DFT results

- GaN (gallium nitride), H<sub>i</sub>–V<sub>N</sub> center, charge +1, spin 1/2, about Cs symmetry, nucleus: Ga with 3 N at 1.91 to 1.95 Å, with the most spin, mean of 2 alike: DD-PBE0 on HSE06 geometries (remark: this charge is never the stable one) ⁶⁹Ga nuclear quadrupole coupling eQV_zz/h 51.5 MHz, Voronoi spin population of the atom 0.216 electrons